Simulation summary

scalar-relativistic Hartree-Fock gives an isolated neutral N–Os atom pair (lowest electronic state found, relative to the separate atoms) (remark: not checked against measurements) an interatomic potential energy U(r) at r = 0.5 Å of 798.3 eV, an interatomic potential energy U(r) at r = 0.6 Å of 440.3 eV and an interatomic potential energy U(r) at r = 0.7 Å of 245.1 eV.